DFT results

- amorphous SiO2 with 4.1 OH/nm², reaction O-H* + Ru(C6H6)(chd) → O-Ru(C6H6)(chd·H)* (Ru(C6H6)(chd) = (benzene)(1,3-cyclohexadiene)ruthenium) at a full inhibitor layer of bis(dimethylamino)dimethylsilane (bound by SiMe2(NMe2)2 + H* → SiC4H12N* + C2H7N; 2.1 per nm²), 1.45 nm² supercell, gas pressure 10 Pa: transition-state theory on optB88-vdW//r2SCAN+rVV10 (remark: not checked against measurements; one patch of a glass that a learned potential made; the product can fall back, so it assumes a further step that takes 1 s; the slab has a lower form; with estimated vibrations) log10 of the net rate per site in s⁻¹ at 150 °C, ignoring competing reactions -19.9, log10 of the net rate per site in s⁻¹ at 250 °C, ignoring competing reactions -19.0, log10 of the net rate per site in s⁻¹ at 350 °C, ignoring competing reactions -18.4